## Pt4Sr3BaTe4 (C2/m), -1% uniaxial strain along [010]
r²SCAN results
theoretical bandgap: 0.00 eV

## Ir2SrSi2 (I4/mmm), +3% uniaxial strain along [100], other dimensions held
PBEsol results
N(E) within ~0.2 eV of E_F: 0.272 states/eV per atom
strain energy: 13.31 meV/atom
uniaxial stress (+ tensile, − compressive): 8.057 GPa

## Ti4PtS10 (C2/m), on the lattice of Sn4PtS10
r²SCAN+rVV10 results
mean nearest-neighbour (NN) spacing: 2.424 angstrom
average Ti-site bond length (6 nearest neighbors): 2.481 angstrom

## CaPdP (P63/mmc), on the lattice of SrPdP
TM results
N(E) within ~0.2 eV of E_F: 0.533 states/eV per atom

## AuYOS (Cmme), +2% biaxial strain in the (001) plane
HSE06 results
volume: 18.0 Å³ per atom

## SnRh4Y2Mg2Si3 (P-1), P-1 order with 42% unlike pairs
HSE06 results
remark: doubtful: it includes the strain energy of another functional's geometry
energy relative to the Cm ordering: -6.022 meV/atom

## ZnAg2Pt6 (Fmmm)
r²SCAN results
d_max from Ag to its first coordination shell: 2.856 angstrom

## Ga2Ir2La (I4/mmm)
rev-vdW-DF2 results
N(E) within ~0.2 eV of E_F: 0.454 states/eV per atom

## Y4SeTe5 (C2/m), -2.4% biaxial strain in the (010) plane
SG4 results
N(E) within ~0.2 eV of E_F: 0.157 states/eV per atom

## SrRu2Sn2 (I4/mmm)
TM results
N(E) within ~0.2 eV of E_F: 0.524 states/eV per atom

## In8CuCoNi2 (P422), on the lattice of Ni2AgCuIn8
PET-OMat-S (machine-learned potential) results
bulk modulus: 39 GPa

## Al4B2N4AsP (Cm)
mBEEF results
directionally averaged hole effective mass (harmonic mean): 0.422 m₀